Ca3SbBO3 (P63/mmc, hexagonal)
functional: r2SCAN
mean on-site force constant Φ_ii of Ca: 97 N/m
mean on-site force constant Φ_ii of Sb: 82 N/m
mean on-site force constant Φ_ii of B: 629 N/m
mean on-site force constant Φ_ii of O: 302 N/m

YWN3 (R3c, rhombohedral)
functional: r2SCAN
mean on-site force constant Φ_ii of Y: 156 N/m
mean on-site force constant Φ_ii of W: 516 N/m
mean on-site force constant Φ_ii of N: 257 N/m

LiRuF6 (R-3)
functional: r2SCAN
mean on-site force constant Φ_ii of Li: 42 N/m
mean on-site force constant Φ_ii of Ru: 873 N/m
mean on-site force constant Φ_ii of F: 164 N/m

CaZnNiF6 (P42nm, tetragonal)
functional: r2SCAN+U
mean on-site force constant Φ_ii of Ca: 173 N/m
mean on-site force constant Φ_ii of Zn: 165 N/m
mean on-site force constant Φ_ii of Ni: 219 N/m
mean on-site force constant Φ_ii of F: 107 N/m